Simulation summary

Mg1 Te3 Zn2 (No. 119), (100) facet, 8.7 Å slab
functional: DFT-LDA
remark: doubtful: it includes the strain energy of another functional's geometry
surface energy: 0.5 J/m2

Ge2 Ir1 La1 (No. 63), (001) facet, 8.7 Å slab
functional: DFT (PBEsol)
surface energy: 1.2 J/m2

delta-Pd$_{2}$Al$_{3}$, (10-10) facet, 14.6 Å slab
functional: DFT (r2SCAN)
surface energy: 1.9 J/m2

Ga5 Ti4 V1 (No. 123), (110) facet, 5.8 Å slab
functional: DFT (r2SCAN)
remark: doubtful: the cells may be in different spin or electronic states, so their differences needn't come from the stated change
surface energy: 1.5 J/m2

Ti2TaSi6 (C222), (001) surface, 13.1 Å film
functional: r²SCAN+SOC
surface energy: 2.1 J/m2

TiPdNiAl (F-43m), (110) surface, 8.5 Å film
functional: EAM (force field)
surface energy: 1.3 J/m2

Co2 Ir2 Ru1 (No. 164), (10-10) facet, 9.2 Å slab
functional: DFT (r2SCAN)
remark: doubtful: it includes the strain energy of another functional's geometry
surface energy: 2.9 J/m2

Ga3 Ni1 Rh2 Zr3 (No. 189), (10-10) facet, 6.2 Å slab
functional: PET-OMat-S (machine-learned potential)
surface energy: 1.7 J/m2

Au2 Bi2 Ge1 (No. 2), (010) facet, 12.0 Å slab
functional: DFT (r2SCAN)
surface energy: 0.5 J/m2

C49 titanium disilicide (No. 63), (110) facet, 6.8 Å slab
functional: HSE12s
remark: doubtful: it includes the strain energy of another functional's geometry
surface energy: 2.1 J/m2

As2 Sb1 Se6 (No. 15), (110) facet, 15.8 Å slab
functional: hybrid DFT (HSE06)
remark: doubtful: it includes the strain energy of another functional's geometry
surface energy: 0.0 J/m2

Lu2 Mg1 O6 Ti1 (No. 148), (11-20) facet, 5.4 Å slab
functional: r²SCAN+rVV10
surface energy: 1.4 J/m2

Ag1 Pt8 (No. 162), (0001) facet, 13.6 Å slab
functional: DFT (PBEsol)
surface energy: 1.8 J/m2

Ge2 Nb3 Si1 Ti3 (No. 189), (10-10) facet, 5.9 Å slab
functional: hybrid DFT (HSE06)
remark: doubtful: it includes the strain energy of another functional's geometry
surface energy: 2.5 J/m2

Ca2 S4 Sn1 (No. 55), (100) facet, 10.6 Å slab
functional: hybrid DFT (HSE06)
surface energy: 0.9 J/m2

As5 Ga4 In1 (No. 8), (010) facet, 8.1 Å slab
functional: BEEF-vdW
remark: doubtful: it includes the strain energy of another functional's geometry
surface energy: 0.5 J/m2